Simulation summary

We ran r²SCAN on Sb at the Al position (Sb_{Al}) in rhombohedral LaAlO3 (R-3c, #167) (in the q = 0 charge state) (remark: such values missed their lab check, which had only other elements) and found that its La 3d initial-state CLS (binding-energy scale, perfect-crystal reference) of one atom at a distance of 3.2 Å from the defect centre is -0.10 eV, its La 3d core-electron binding energy shift ΔCEBE referenced to defect-free bulk (initial-state model, mean of 3 atoms at a distance of 3.3 Å from the defect centre) is -0.09 eV, its La 3d core-electron binding energy shift ΔCEBE referenced to defect-free bulk (initial-state model, mean of 3 atoms at a distance of 3.4 Å from the defect centre) is -0.38 eV, its La 3d initial-state CLS (binding-energy scale, perfect-crystal reference) of one atom at a distance of 3.5 Å from the defect centre is 0.02 eV and its Al 2p initial-state CLS (binding-energy scale, perfect-crystal reference) of one atom at a distance of 3.8 Å from the defect centre is -0.25 eV.